Simulation summary

With r²SCAN+rVV10, we obtain for an Mg_Al + O_N complex at the (21-30)-plane 180° domain wall in wurtzite AlN (IDB*, kink density 1 per 2.5 cells, wall displacement via kink migration, defect charge state q = 0, located at (0.333, 0.667, 0) and (0.333, 0.667, -0.5) in the non-polar reference (parent) cell, wall coverage one per 82 Å²) (remark: not checked against measurements) a defect–domain-wall binding energy (positive = attractive) of 0.081 eV and a magnitude of the energy change of the defect from one domain to the other of 0.513 eV.

Calculations on B-for-Si substitution at the (110) twin interface in MnP-type NiSi (one segregated atom for every 0.68 nm² of boundary) with DFT-r2SCAN (remark: not checked against measurements; the fracture surfaces are metastable) yield a Rice-Wang strengthening energy per solute atom (positive = strengthening, negative = embrittling), solute in its most stable site on either fracture surface of -0.28 eV, a ΔW_sep (solute at its lowest-energy fracture-surface site) of -0.07 J/m2 and a free-surface segregation energy ΔE_seg^FS in NiSi, relative to the solute on a substitutional bulk site, for the most stable site on either fracture surface (negative = segregation favored) of -0.67 eV.

With DFT-HSE06, we obtain for a Na-on-Ga substitution (NaGa) in beta-gallia [C2/m, no. 12] (most stable geometry for each charge state) (remark: not checked against measurements) a V_rel (q = -2, EF = VBM) of 9.6 Å³, an Ω_rel for q = -2 with EF at the conduction-band minimum of -5.2 Å³, a dE_f/dε_∥ ((001) biaxial strain, tension positive, charge state -2, EF = E_VBM) of -160 meV/% and a strain coefficient of the formation energy for uniaxial stress along [100], tension positive, charge state q = -2, EF = VBM of -31 meV/%.

With r²SCAN ΔSCF, we obtain for a Zn atom (neighbours O at 1.89, 1.99 and 2.08 Å; H at 1.56 Å; nearest metal Zn at 2.80 Å; 1.56 Å from the defect) at an O vacancy holding one H (charge -1; as H on metal; the missing O was bonded to 4 Zn; nearest metals Zn at 1.7 Å, Zn at 2.1 Å, Zn at 2.2 Å, Zn at 2.7 Å and Ga at 3.1 Å) in amorphous oxide of Ga and Zn in the atomic ratio 1:5 (remark: not checked against measurements; a learned potential made the glass; it may ionize in a larger cell; metals trap two of the electrons, and in HSE06 such forms are almost never as stable as charge +1; without the cell's charged background, about 0.2 eV higher per unit of positive charge) a Zn 2p BE shift vs. mean Zn BE of the defect-free film of -0.25 eV.

With B2GP-PLYP-D3(BJ)//ωB97X-D3(BJ), we obtain for the gas-phase dissociative ionization e⁻ + GeMe3(NH2) → GeMe2(NH2)⁺ + CH3 + 2 e⁻ (remark: not checked against measurements) a thermodynamic threshold energy at 0 K of 9.19 eV.

Calculations on ZrO₂:Ti (Pca2₁, Ti on 6.25% of cation sites) ((001) film, biaxial strain ε = +2%, one quasi-random cation arrangement in a Zr₃₀Ti₂O₆₄ cell) with r²SCAN+rVV10 yield an effective coordination of Ti atoms of 5.3, an average bond length of Ti of 1.975 angstrom, an effective coordination of Zr atoms of 6.5, an average bond length of Zr of 2.148 angstrom, an effective coordination of O atoms of 3.2 and an average bond length of O of 2.135 angstrom.

With r²SCAN+rVV10 on rescaled rev-vdW-DF2 geometries, we obtain for one I atom filling a single Sc vacancy 4.9 Å beneath the Al/Sc-terminated (111) facet of Al₃Sc (remark: the same calculation in rev-vdW-DF2 missed its lab check on pure metals) a substitutional formation energy E_f (μ_I from gaseous HI minus 1/2 H₂, μ_Sc from bulk solid Sc) of 5.86 eV.

Calculations on a Cu-on-Ti substitution (CuTi) in tetragonal strontium titanium oxide (charge -1, spin 1, about C1 symmetry, nucleus: Cu with 6 O at 1.97 to 2.00 Å, part of the defect and with the most spin) with DFT-HSE06 (remark: transition-metal guests' couplings missed their lab check; some of the distortion may be the host's own; the orbital term is left out, and may be large) yield a dipolar ⁶³Cu hyperfine coupling A_dip (A∥ = A_iso + 2A_dip) of -1.01 MHz.